Computed values

tetragonal Hf1 Li4 S4 (I-42m) was studied in PBEsol, where its elastic modulus C$_{13}$ equals 18.02 GPa, its elastic modulus C$_{33}$ equals 30.22 GPa, its elastic modulus C$_{44}$ equals 10.98 GPa, its ν$_H$ equals 0.282, its longitudinal sound velocity v$_l$ (polycrystalline) equals 3.929 km/s and its v$_t$ (polycrystal) equals 2.163 km/s.
Within r2SCAN, rhombohedral Ge1 H6 Sr1 (R-3m) is found to have an elastic modulus C$_{13}$ of 11.66 GPa, an elastic modulus C$_{33}$ of 144.1 GPa, an elastic modulus C$_{44}$ of 13.65 GPa, a ν$_H$ of 0.255, a longitudinal sound velocity v$_l$ (polycrystalline) of 4.726 km/s and a v$_t$ (polycrystal) of 2.709 km/s.
Within PBEsol, tetragonal Ge1 Hg1 Na2 S4 (I-42m) is found to have an elastic modulus C$_{13}$ of 29.35 GPa, an elastic modulus C$_{33}$ of 62.01 GPa, an elastic modulus C$_{44}$ of 0.74 GPa and a ν$_H$ of 0.430.
tetragonal Hf1 Ir1 (P4/mmm) was studied in GAM, where its elastic modulus C$_{13}$ equals 181.0 GPa, its elastic modulus C$_{33}$ equals 270.9 GPa, its elastic modulus C$_{44}$ equals 104.8 GPa, its ν$_H$ equals 0.331, its longitudinal sound velocity v$_l$ (polycrystalline) equals 4.097 km/s and its v$_t$ (polycrystal) equals 2.059 km/s.